Computed values

We ran HSE06 on the (11-20) surface of Ca2MgO3 in P-3m1 (8.1 Å film) and found that its conduction band minimum below the vacuum level is 1.26 eV. We ran HSE06 on the (100) surface of Mg5In in Amm2 (8.1 Å film) (remark: doubtful) and found that its N(E) within ~0.2 eV of EF is 0.303 states/eV per atom. We ran PBEsol on La4PtPd3 in Pmm2 and found that its N(E) within ~0.4 eV of EF is 0.759 states/eV per atom. We ran PBEsol on MgGe₂O₅ in C2/c and found that its E_f is -2.03 eV atom⁻¹. We ran r2SCAN on a Co₂Pt₃(110) slab in I4/mmm (7.6 Å slab) and found that its magnetic moment is 1.04 μB per atom. When TaCr2 in Fd-3m is calculated with MS-PBEl, the N(E) within ~0.4 eV of EF is 0.963 states/eV per atom. We ran HSE06 on a Cs₂HfCl₄Br₂(100) slab in C2/m (12.7 Å slab) and found that its calculated minimum direct band gap is 5.113 eV. When a LaNi₄Ge₂(101) slab in I4/mcm (5.2 Å slab) is calculated with HSE06, the work function is 3.53 eV. When a neutral V_N center (site 2 of 3) in AlB₃N₃As in Pm (32-atom simulation cell, with respect to the elemental phases) is calculated with MS-B86bl (remark: doubtful: it includes the strain energy of another functional's geometry), the formation energy E_f is 3.04 eV. When a neutral Ni vacancy in NiCu2 in P-3m1 (27-atom cell, Cu-rich) is calculated with r2SCAN, the formation energy E_f is 1.52 eV. We ran HSE06 on V₃AlN in Cmcm and found that its calculated VBM–CBM gap is 0.00 eV. We ran HSE06 on the (100) surface of TiRhPtZn in I-4m2 (6.0 Å film) and found that its N(E) within ~0.2 eV of EF is 0.595 states/eV per atom. When TaNb₄Fe in C2/m is calculated with HSE06, the volume per atom is 17.2 Å³ per atom. When Ga₄Al₂In₂TeSe₃S₄ in Cm is calculated with r2SCAN+D3(BJ) (remark: doubtful: it includes the strain energy of another functional's geometry), the enthalpy of mixing ΔH_mix from the P3m1 end members Ga₂AlInSe₂S₂ and Ga₂AlInTe₂S₂ is 3.064 meV atom⁻¹. We ran HSE06 on a Cd_Ca center in SrCa₃Rh in R3̄m (1 in every 21 substituted) and found that its substitution energy E_sub is 0.10 eV. When a La_Ba center in BaCa₂Au₂ in Cmc2₁ (1 in every 6 substituted) is calculated with r2SCAN+SOC (remark: doubtful: it includes the strain energy of another functional's geometry), the substitution energy E_sub is 0.12 eV.